Relaxed structures from a DFT study of a Si vacancy near the interface of SiO2 on 4H-SiC(1-100)

They can include metastable forms and reference structures, such as a clean host or a free molecule. Learned potentials proposed many of the starting structures, and made any amorphous part.

A periodic cell (C80H4O69Si111, charge -1, net moment 3 μB), relaxed in HSE06:
264
Lattice="12.3112 0 0 0 10.0772 0 -0.1149 0.7693 25.09" pbc="T T T"
Si 7.626 5.167 0.197
Si 4.529 5.28 0.187
C 7.768 7.073 0.205
C 1.492 7.184 0.249
C 4.611 7.194 0.163
H 3.039 10.03 0.185
Si 1.48 5.293 0.329
Si 10.747 5.145 0.367
C 10.745 7.037 0.377
Si 3.029 2.785 1.135
C 9.151 4.541 1.139
C 6.076 4.578 1.059
Si 3.059 7.763 1.143
Si 6.169 7.771 1.066
Si 12.295 2.648 1.173
Si 6.098 2.692 1.153
Si 9.185 2.697 1.242
C 12.299 4.535 1.183
C 3.036 4.679 1.193
Si 9.216 7.757 1.211
Si 12.281 7.76 1.197
C 3.046 9.631 1.208
C 12.235 9.638 1.208
C 6.17 9.655 1.174
C 9.193 9.653 1.195
Si 4.594 0.203 2.036
C 1.53 2.087 2.037
C 4.552 2.102 2.012
Si 1.501 0.195 2.054
Si 7.666 0.191 2.106
Si 10.723 0.186 2.112
C 7.634 2.087 2.078
C 10.742 2.081 2.083
Si 6.11 5.218 2.886
Si 9.177 5.213 2.926
C 3.054 7.139 2.924
C 6.15 7.117 2.858
C 12.283 7.102 2.949
Si 12.278 5.201 2.956
Si 3.045 5.251 2.959
C 9.207 7.108 2.954
Si 1.512 2.708 3.823
Si 4.57 2.711 3.808
Si 7.649 2.708 3.841
Si 10.738 2.705 3.846
C 1.505 4.597 3.835
C 4.585 4.602 3.81
C 7.643 4.595 3.805
C 10.721 4.592 3.821
Si 1.511 7.748 3.831
Si 7.663 7.736 3.821
Si 10.745 7.732 3.846
Si 4.604 7.752 3.793
C 1.499 9.636 3.825
C 4.595 9.641 3.81
C 7.668 9.625 3.854
C 10.733 9.621 3.862
Si 3.046 0.186 4.705
Si 6.123 0.189 4.718
Si 9.2 0.183 4.745
Si 12.278 0.185 4.729
C 3.042 2.081 4.699
C 6.111 2.082 4.695
C 9.196 2.081 4.724
C 12.279 2.082 4.709
Si 1.494 5.226 5.61
Si 4.583 5.226 5.596
Si 7.652 5.227 5.594
Si 10.724 5.226 5.605
C 1.504 7.121 5.603
C 4.595 7.124 5.572
C 7.665 7.118 5.589
C 10.738 7.116 5.612
Si 3.041 2.711 6.476
Si 6.116 2.711 6.47
Si 9.199 2.708 6.504
Si 12.271 2.708 6.485
C 3.03 4.6 6.471
C 6.124 4.597 6.466
C 9.192 4.597 6.492
C 12.256 4.596 6.486
Si 3.052 7.741 6.483
Si 6.131 7.743 6.478
Si 9.199 7.744 6.498
Si 12.274 7.742 6.504
C 3.041 9.629 6.473
C 6.13 9.631 6.479
C 9.206 9.634 6.508
C 12.275 9.631 6.495
C 1.491 2.079 7.349
C 4.585 2.068 7.32
C 7.654 2.085 7.364
C 10.745 2.088 7.392
Si 1.504 10.263 7.374
Si 4.585 10.262 7.351
Si 7.662 10.267 7.382
Si 10.746 10.267 7.398
C 6.144 7.118 8.237
Si 3.034 5.227 8.277
Si 6.103 5.229 8.263
Si 9.188 5.229 8.282
Si 12.247 5.224 8.272
C 3.052 7.121 8.256
C 9.201 7.123 8.27
C 12.264 7.118 8.279
C 4.567 4.544 8.993
Si 1.484 2.7 9.12
Si 4.583 2.711 9.088
Si 7.647 2.716 9.143
C 1.465 4.587 9.122
C 7.641 4.603 9.138
Si 1.509 7.741 9.145
Si 4.619 7.724 9.134
C 1.495 9.627 9.145
C 4.595 9.625 9.106
C 7.672 9.636 9.148
Si 10.748 2.713 9.184
C 10.718 4.604 9.202
Si 7.663 7.749 9.157
Si 10.726 7.746 9.181
C 10.753 9.636 9.171
C 3.043 2.034 9.896
C 6.103 2.087 9.992
C 9.192 2.074 10.01
Si 3.058 10.224 10
Si 6.118 10.272 10.005
Si 9.213 10.27 10.043
C -0.018 2.096 10.097
Si -0.023 10.27 10.078
Si 1.475 5.229 10.889
Si 7.633 5.251 10.899
C 1.509 7.121 10.912
C 7.685 7.141 10.94
C 4.67 7.27 10.907
Si 10.723 5.25 11.01
C 10.712 7.144 10.982
Si 3.043 2.715 11.582
C 2.911 4.532 11.743
Si 3.112 7.675 11.748
Si 6.058 2.705 11.76
Si 9.217 2.675 11.778
C 9.159 4.556 11.797
Si -0.026 7.754 11.794
Si 6.173 7.786 11.835
C 3.067 9.566 11.778
C 6.145 9.676 11.768
C 9.23 9.684 11.832
Si -0.003 2.753 11.915
C 12.255 4.647 11.917
Si 9.181 7.812 11.864
C -0.017 9.619 11.871
C 6.439 4.473 12.048
C 1.616 2.041 12.644
C 4.505 2.085 12.585
Si 4.585 10.275 12.636
C 7.635 2.095 12.663
C 10.744 2.079 12.697
Si 1.573 10.221 12.671
Si 7.658 10.315 12.666
Si 10.771 10.289 12.775
O 8.898 4.857 13.212
O 3.29 6.932 13.206
O 12.241 7.097 13.297
Si 3.026 5.333 13.373
O 6.39 7.482 13.468
O 8.975 7.541 13.494
Si 7.374 4.353 13.64
Si 0.117 5.503 13.599
H 10.666 2.471 13.719
O 2.112 2.509 13.931
O 7.484 2.734 13.965
H 4.616 9.821 14.042
Si 3.747 2.791 14.095
O 1.602 5.262 14.163
O 1.727 9.701 14.203
O 7.626 9.702 14.182
O 4.025 4.407 14.284
Si 7.665 8.077 14.324
O 10.838 9.835 14.356
O 11.441 5.094 14.817
O 6.83 5.061 14.961
O 4.178 2.099 15.47
Si 1.773 8.991 15.641
O 2.799 7.731 15.739
O 7.684 7.809 15.928
Si 11.207 9.422 15.876
O 0.249 8.525 15.959
Si 11.343 4.681 16.366
Si 6.138 5.153 16.41
O 5.092 6.396 16.408
O 11.037 3.094 16.459
O 9.977 8.697 16.6
O 2.302 10.088 16.727
O 11.539 0.621 16.795
Si 4.009 7.513 16.802
Si 4.198 2.84 16.899
O 5.492 3.776 16.956
O 2.962 3.862 17.113
O 10.088 5.421 17.055
O 4.644 9.012 17.066
O 0.435 4.929 17.179
Si 8.535 8.355 17.23
O 7.355 5.311 17.423
Si 11.715 2.034 17.469
O 0.949 2.425 17.725
Si 3.611 10.14 17.684
Si 1.539 3.929 17.848
O 4.193 1.561 17.904
Si 8.805 5.542 18.032
O 7.797 9.633 17.967
O 3.301 7.089 18.205
O 8.738 7.157 18.341
O 11.051 2.136 18.934
O 8.934 4.372 19.171
O 3.214 9.589 19.159
O 1.821 4.33 19.387
Si 3.355 8.015 19.533
Si 8.024 10.207 19.5
O 9.594 9.802 19.645
O 7.895 1.794 19.781
O 4.822 7.778 20.155
Si 8.57 3.255 20.319
O 2.093 7.623 20.439
O 11.708 8.174 20.356
Si 11.288 2.166 20.533
O 7.014 9.323 20.471
Si 10.681 9.383 20.757
Si 1.213 4.347 20.879
O 0.196 3.099 21.021
O 11.544 0.651 21.055
O 9.909 2.786 21.103
O 0.411 5.753 21.059
Si 0.631 7.36 21.064
Si 6.11 8.078 21.074
O 6.934 6.688 21.256
O 7.789 4.19 21.434
O 2.434 4.151 21.959
O 9.693 8.971 21.958
Si 7.8 5.652 22.17
O 9.239 6.43 22.357
O 5.486 8.361 22.531
O 0.649 7.908 22.57
Si 9.38 7.89 23.081
O 2.939 8.986 23.139
Si 2.74 4.514 23.508
Si 4.477 8.938 23.629
O 7.317 5.472 23.719
Si 1.41 8.798 23.661
O 0.76 10.303 23.703
O 4.089 5.424 23.766
O 4.973 10.499 23.755
O 7.648 0.902 23.881
O 10.49 0.869 23.914
O 1.456 5.425 23.92
O 8.008 8.236 23.921
H 10.682 5.503 24.045
O 10.653 8.112 24.062
Si 11.978 1.036 24.587
Si 6.175 1.12 24.577
Si 9.069 1.208 24.626
O 2.857 3.268 24.577
O -0.097 2.653 24.783
O 5.962 2.727 24.763
O 9.081 2.828 24.831

A periodic cell (C80H4O69Si111, charge -1, net moment 1 μB), relaxed in HSE06:
264
Lattice="12.3112 0 0 0 10.0772 0 -0.1149 0.7693 25.09" pbc="T T T"
Si 7.625 5.169 0.197
Si 4.528 5.282 0.187
C 7.767 7.074 0.203
C 1.491 7.186 0.248
C 4.609 7.196 0.162
H 3.038 10.031 0.184
Si 1.479 5.295 0.328
Si 10.746 5.147 0.367
C 10.743 7.039 0.376
Si 3.028 2.787 1.135
C 9.15 4.543 1.138
C 6.075 4.58 1.058
Si 3.058 7.764 1.142
Si 6.168 7.773 1.065
Si 12.293 2.65 1.172
Si 6.096 2.694 1.152
Si 9.184 2.698 1.242
C 12.297 4.537 1.181
C 3.035 4.681 1.192
Si 9.215 7.759 1.21
Si 12.28 7.761 1.196
C 3.044 9.632 1.207
C 12.234 9.64 1.207
C 6.169 9.657 1.173
C 9.192 9.655 1.194
Si 4.593 0.205 2.035
C 1.528 2.089 2.035
C 4.551 2.104 2.011
Si 1.5 0.196 2.053
Si 7.665 0.193 2.105
Si 10.722 0.188 2.111
C 7.632 2.088 2.077
C 10.741 2.083 2.082
Si 6.108 5.219 2.885
Si 9.175 5.214 2.925
C 3.052 7.141 2.923
C 6.148 7.119 2.857
C 12.281 7.103 2.948
Si 12.276 5.202 2.955
Si 3.043 5.253 2.958
C 9.205 7.11 2.953
Si 1.511 2.709 3.821
Si 4.569 2.713 3.808
Si 7.647 2.71 3.84
Si 10.736 2.706 3.845
C 1.502 4.599 3.833
C 4.584 4.604 3.809
C 7.641 4.597 3.805
C 10.719 4.594 3.819
Si 1.51 7.75 3.83
Si 7.662 7.738 3.82
Si 10.743 7.734 3.845
Si 4.602 7.754 3.792
C 1.497 9.638 3.824
C 4.594 9.643 3.809
C 7.666 9.626 3.853
C 10.731 9.623 3.86
Si 3.045 0.188 4.704
Si 6.121 0.191 4.717
Si 9.198 0.185 4.744
Si 12.277 0.187 4.727
C 3.041 2.083 4.698
C 6.11 2.084 4.695
C 9.194 2.083 4.723
C 12.278 2.084 4.707
Si 1.493 5.228 5.608
Si 4.581 5.227 5.596
Si 7.649 5.228 5.595
Si 10.722 5.227 5.604
C 1.502 7.123 5.602
C 4.594 7.126 5.571
C 7.664 7.12 5.588
C 10.736 7.118 5.61
Si 3.04 2.713 6.475
Si 6.113 2.714 6.471
Si 9.196 2.71 6.503
Si 12.27 2.71 6.483
C 3.027 4.602 6.468
C 6.122 4.599 6.469
C 9.19 4.599 6.491
C 12.254 4.598 6.483
Si 3.051 7.742 6.482
Si 6.129 7.745 6.477
Si 9.197 7.746 6.496
Si 12.273 7.744 6.502
C 3.04 9.631 6.472
C 6.128 9.632 6.479
C 9.204 9.636 6.507
C 12.274 9.632 6.494
C 1.489 2.08 7.346
C 4.583 2.07 7.321
Si 4.584 10.266 7.35
C 7.652 2.088 7.365
C 10.743 2.09 7.39
Si 1.502 10.264 7.372
Si 7.661 10.27 7.38
Si 10.745 10.269 7.396
C 6.143 7.119 8.237
Si 3.039 5.224 8.277
Si 6.091 5.228 8.27
Si 9.185 5.231 8.281
Si 12.246 5.225 8.268
C 3.051 7.122 8.254
C 9.199 7.125 8.269
C 12.263 7.119 8.277
C 4.561 4.554 9.014
Si 1.483 2.702 9.117
Si 4.58 2.726 9.089
Si 7.645 2.719 9.143
C 1.462 4.588 9.118
C 7.638 4.606 9.141
Si 1.509 7.741 9.142
Si 4.617 7.726 9.128
C 1.494 9.627 9.143
C 4.594 9.627 9.105
C 7.671 9.638 9.148
Si 10.747 2.714 9.181
C 10.716 4.606 9.199
Si 10.725 7.748 9.178
Si 7.661 7.751 9.155
C 10.752 9.637 9.169
C 3.041 2.035 9.894
C 6.101 2.092 9.994
C 9.191 2.075 10.008
Si 3.057 10.227 9.996
Si 6.117 10.277 10.002
Si 9.212 10.272 10.041
C -0.019 2.097 10.095
Si -0.024 10.271 10.075
Si 1.474 5.228 10.884
Si 7.639 5.257 10.901
C 1.509 7.121 10.91
C 7.685 7.145 10.94
C 4.673 7.282 10.906
Si 10.726 5.25 11.006
C 10.712 7.145 10.98
Si 3.04 2.717 11.577
C 2.91 4.533 11.735
Si 3.109 7.678 11.745
Si 6.056 2.705 11.763
Si 9.22 2.675 11.775
C 9.163 4.556 11.8
Si -0.026 7.754 11.792
Si 6.176 7.793 11.836
C 3.067 9.568 11.775
C 6.145 9.681 11.767
C 9.231 9.685 11.83
Si -0.003 2.754 11.912
C 12.254 4.647 11.915
Si 9.182 7.814 11.863
C -0.017 9.62 11.868
C 6.462 4.47 12.068
C 1.615 2.041 12.642
C 4.503 2.088 12.583
Si 4.583 10.278 12.634
C 7.639 2.098 12.664
C 10.745 2.079 12.695
Si 1.572 10.222 12.669
Si 7.66 10.315 12.663
Si 10.772 10.29 12.773
O 8.92 4.852 13.218
O 3.293 6.933 13.201
O 12.241 7.098 13.294
Si 3.026 5.334 13.365
O 6.391 7.484 13.468
O 8.975 7.54 13.493
Si 0.117 5.503 13.596
H 10.667 2.473 13.717
Si 7.402 4.345 13.656
O 2.11 2.511 13.929
O 7.503 2.726 13.973
H 4.615 9.825 14.04
Si 3.745 2.794 14.092
O 1.604 5.263 14.157
O 1.728 9.701 14.2
O 7.628 9.704 14.18
O 4.028 4.41 14.274
Si 7.667 8.079 14.324
O 10.839 9.835 14.354
O 11.445 5.096 14.817
O 6.846 5.059 14.968
O 4.178 2.103 15.467
Si 1.776 8.991 15.638
O 2.801 7.731 15.736
O 7.687 7.812 15.927
Si 11.21 9.423 15.874
O 0.252 8.526 15.957
Si 11.345 4.683 16.366
Si 6.143 5.155 16.413
O 5.096 6.396 16.403
O 11.039 3.096 16.459
O 9.98 8.7 16.6
O 2.305 10.089 16.723
O 11.543 0.623 16.791
Si 4.012 7.513 16.798
Si 4.2 2.842 16.897
O 5.495 3.777 16.953
O 2.964 3.864 17.112
O 10.088 5.422 17.053
O 4.647 9.013 17.062
O 0.437 4.931 17.18
Si 8.538 8.357 17.23
O 7.354 5.314 17.432
Si 11.717 2.035 17.468
O 0.952 2.427 17.724
Si 3.614 10.141 17.681
Si 1.541 3.931 17.848
O 4.196 1.562 17.9
Si 8.808 5.544 18.034
O 7.799 9.635 17.967
O 3.305 7.089 18.202
O 8.742 7.16 18.341
O 11.054 2.136 18.933
O 8.939 4.374 19.172
O 3.216 9.589 19.155
O 1.824 4.331 19.387
Si 3.356 8.015 19.53
Si 8.025 10.209 19.499
O 9.595 9.804 19.644
O 7.897 1.796 19.781
O 4.824 7.779 20.153
Si 8.573 3.256 20.319
O 2.094 7.624 20.435
O 11.708 8.175 20.354
Si 11.29 2.166 20.532
O 7.015 9.324 20.47
Si 10.682 9.384 20.756
Si 1.214 4.348 20.879
O 0.198 3.1 21.019
O 11.546 0.651 21.054
O 9.911 2.786 21.102
O 0.412 5.754 21.057
Si 0.633 7.361 21.062
Si 6.111 8.08 21.073
O 6.934 6.689 21.255
O 7.79 4.191 21.433
O 2.435 4.152 21.959
O 9.694 8.972 21.956
Si 7.801 5.654 22.169
O 9.239 6.431 22.356
O 5.485 8.363 22.529
O 0.65 7.91 22.567
Si 9.38 7.891 23.081
O 2.938 8.989 23.137
Si 2.74 4.516 23.507
Si 4.476 8.94 23.628
O 7.317 5.473 23.718
Si 1.409 8.8 23.66
O 0.758 10.305 23.701
O 4.088 5.426 23.765
O 4.973 10.501 23.753
O 7.647 0.904 23.88
O 10.489 0.871 23.913
O 1.455 5.426 23.918
O 8.008 8.238 23.919
H 10.679 5.505 24.044
O 10.653 8.113 24.061
Si 11.977 1.038 24.586
Si 6.174 1.122 24.576
Si 9.068 1.21 24.625
O 2.857 3.269 24.576
O -0.099 2.654 24.782
O 5.961 2.729 24.762
O 9.079 2.83 24.83

A periodic cell (C80H4O69Si111, charge -2, net moment 2 μB), relaxed in HSE06:
264
Lattice="12.3112 0 0 0 10.0772 0 -0.1149 0.7693 25.09" pbc="T T T"
Si 7.624 5.166 0.199
Si 4.527 5.279 0.189
C 7.766 7.072 0.205
C 1.489 7.184 0.249
C 4.608 7.194 0.163
H 3.037 10.03 0.185
Si 1.476 5.293 0.331
Si 10.743 5.145 0.368
C 10.742 7.037 0.377
Si 3.026 2.784 1.136
C 9.149 4.541 1.137
C 6.074 4.577 1.057
Si 3.057 7.762 1.147
Si 6.167 7.77 1.07
Si 12.291 2.648 1.175
Si 6.095 2.691 1.155
Si 9.182 2.696 1.244
C 12.294 4.535 1.179
C 3.033 4.679 1.19
Si 9.213 7.756 1.214
Si 12.278 7.76 1.2
C 3.043 9.63 1.208
C 12.232 9.638 1.208
C 6.168 9.654 1.174
C 9.19 9.652 1.196
Si 4.591 0.203 2.041
C 1.526 2.087 2.034
C 4.549 2.102 2.009
Si 1.499 0.194 2.058
Si 7.663 0.19 2.111
Si 10.72 0.186 2.116
C 7.631 2.086 2.077
C 10.739 2.081 2.082
Si 6.107 5.216 2.89
Si 9.173 5.212 2.929
C 3.051 7.138 2.923
C 6.147 7.116 2.857
C 12.279 7.101 2.948
Si 3.041 5.25 2.961
Si 12.273 5.2 2.958
C 9.203 7.108 2.953
Si 1.51 2.708 3.825
Si 4.568 2.711 3.812
Si 7.645 2.708 3.845
Si 10.734 2.704 3.85
C 1.499 4.596 3.828
C 4.582 4.601 3.806
C 7.641 4.595 3.802
C 10.717 4.592 3.819
Si 1.508 7.747 3.835
Si 7.66 7.735 3.827
Si 4.601 7.751 3.799
C 1.496 9.636 3.824
C 4.593 9.64 3.809
Si 10.741 7.731 3.851
C 7.665 9.624 3.854
C 10.73 9.621 3.862
Si 3.044 0.186 4.71
Si 6.12 0.189 4.725
Si 12.276 0.185 4.732
C 3.038 2.08 4.696
C 6.108 2.081 4.693
C 9.193 2.081 4.723
C 12.276 2.082 4.706
Si 9.196 0.183 4.751
Si 1.492 5.224 5.609
Si 4.58 5.222 5.602
Si 7.645 5.224 5.602
Si 10.718 5.224 5.611
C 1.5 7.121 5.6
C 4.593 7.122 5.571
C 7.662 7.117 5.588
C 10.734 7.116 5.611
Si 3.042 2.713 6.479
Si 6.11 2.714 6.477
Si 9.192 2.709 6.511
Si 12.268 2.708 6.488
C 3.019 4.6 6.458
C 6.122 4.598 6.464
C 9.187 4.597 6.494
C 12.252 4.596 6.481
Si 3.05 7.739 6.486
Si 6.128 7.739 6.487
Si 9.194 7.742 6.505
Si 12.272 7.741 6.506
C 3.039 9.628 6.472
C 6.127 9.628 6.479
C 9.202 9.633 6.509
C 12.272 9.63 6.494
C 1.488 2.079 7.346
C 4.581 2.065 7.319
C 7.649 2.084 7.363
C 10.742 2.088 7.389
Si 1.503 10.263 7.375
Si 4.584 10.267 7.356
Si 7.657 10.268 7.39
Si 10.742 10.267 7.401
C 6.141 7.113 8.238
Si 3.059 5.213 8.279
Si 6.069 5.213 8.287
Si 9.171 5.227 8.297
Si 12.245 5.222 8.272
C 3.05 7.118 8.25
C 9.197 7.123 8.271
C 12.263 7.117 8.276
C 4.553 4.563 9.03
Si 1.484 2.702 9.122
Si 4.585 2.752 9.091
C 1.464 4.587 9.115
C 7.628 4.603 9.143
Si 1.512 7.738 9.14
Si 4.619 7.724 9.128
C 1.494 9.625 9.143
C 4.595 9.626 9.106
Si 7.635 2.723 9.151
Si 10.74 2.714 9.187
C 10.716 4.605 9.197
Si 7.657 7.743 9.17
Si 10.722 7.745 9.182
C 7.667 9.635 9.15
C 10.75 9.636 9.169
C 3.041 2.035 9.89
C 6.096 2.1 9.997
C 9.188 2.073 10.006
Si 3.06 10.227 9.995
Si 6.116 10.287 10.016
Si 9.206 10.272 10.046
C -0.021 2.096 10.093
Si -0.026 10.27 10.075
Si 1.468 5.229 10.88
Si 7.59 5.215 10.943
C 1.512 7.12 10.909
C 7.69 7.132 10.942
C 4.67 7.299 10.906
Si 10.718 5.249 11.01
C 10.716 7.145 10.978
Si 3.051 2.697 11.58
Si 3.111 7.682 11.748
Si 9.204 2.685 11.778
Si 6.073 2.794 11.767
C 2.874 4.512 11.765
C 9.172 4.564 11.786
Si -0.028 7.754 11.788
Si 6.182 7.763 11.843
C 3.067 9.569 11.777
C 6.147 9.665 11.772
C 9.229 9.682 11.832
Si -0.007 2.752 11.912
C -0.052 4.648 11.913
Si 9.175 7.807 11.858
C -0.018 9.619 11.868
C 6.352 4.553 12.065
C 1.613 2.039 12.641
C 4.511 2.088 12.58
Si 4.595 10.284 12.63
C 7.625 2.091 12.659
C 10.742 2.08 12.692
Si 1.573 10.223 12.664
Si 7.654 10.324 12.671
Si 10.765 10.292 12.767
O 8.898 4.859 13.198
O 3.298 6.926 13.2
O 12.244 7.1 13.293
Si 3.036 5.33 13.386
O 6.391 7.496 13.485
O 8.984 7.545 13.496
Si 7.333 4.376 13.571
Si 0.121 5.505 13.59
H 10.659 2.474 13.712
O 2.108 2.506 13.93
O 7.472 2.755 13.949
H 4.609 9.823 14.036
Si 3.749 2.782 14.086
O 1.603 5.272 14.167
O 1.723 9.7 14.2
O 7.64 9.704 14.191
O 4.006 4.397 14.315
Si 7.673 8.081 14.321
O 10.845 9.836 14.355
O 11.447 5.099 14.815
O 6.869 5.06 14.96
O 4.165 2.086 15.469
Si 1.778 8.991 15.633
O 2.805 7.732 15.736
O 7.695 7.811 15.93
Si 11.214 9.423 15.87
O 0.255 8.525 15.964
Si 11.344 4.682 16.358
Si 6.154 5.148 16.382
O 5.099 6.391 16.401
O 11.042 3.095 16.459
O 9.989 8.704 16.611
O 2.307 10.086 16.723
O 11.549 0.62 16.796
Si 4.02 7.51 16.79
Si 4.205 2.841 16.886
O 5.498 3.775 16.94
O 2.969 3.861 17.122
O 10.089 5.417 17.055
O 4.653 9.011 17.063
O 0.435 4.928 17.181
Si 8.542 8.354 17.225
O 7.342 5.316 17.438
Si 11.72 2.035 17.465
O 0.952 2.426 17.732
Si 3.62 10.143 17.673
Si 1.542 3.931 17.845
O 4.202 1.563 17.9
Si 8.8 5.543 18.023
O 7.801 9.632 17.97
O 3.309 7.09 18.198
O 8.745 7.158 18.341
O 11.053 2.136 18.932
O 8.935 4.374 19.169
O 3.222 9.592 19.152
O 1.821 4.334 19.387
Si 3.359 8.018 19.521
Si 8.024 10.209 19.498
O 9.595 9.81 19.65
O 7.894 1.795 19.782
O 4.822 7.779 20.154
Si 8.57 3.258 20.314
O 2.095 7.628 20.43
O 11.711 8.181 20.354
Si 11.288 2.17 20.529
O 7.015 9.325 20.474
Si 10.683 9.388 20.758
Si 1.213 4.352 20.877
O 0.193 3.106 21.02
O 11.546 0.656 21.056
O 9.908 2.788 21.099
O 0.412 5.76 21.056
Si 0.636 7.366 21.059
Si 6.109 8.08 21.074
O 6.932 6.689 21.257
O 7.789 4.192 21.431
O 2.432 4.154 21.959
O 9.697 8.971 21.958
Si 7.801 5.654 22.169
O 9.239 6.432 22.352
O 5.482 8.362 22.53
O 0.653 7.913 22.566
Si 9.381 7.89 23.082
O 2.938 8.991 23.14
Si 2.737 4.517 23.509
Si 4.476 8.938 23.633
O 7.318 5.473 23.717
Si 1.409 8.8 23.665
O 0.756 10.304 23.702
O 4.086 5.426 23.764
O 4.974 10.499 23.753
O 7.647 0.901 23.882
O 10.487 0.868 23.914
O 1.452 5.429 23.917
O 8.008 8.234 23.918
H 10.676 5.508 24.044
O 10.653 8.111 24.061
Si 11.975 1.036 24.59
Si 6.174 1.119 24.581
Si 9.067 1.208 24.63
O 2.854 3.269 24.574
O -0.102 2.653 24.781
O 5.96 2.726 24.762
O 9.078 2.827 24.831
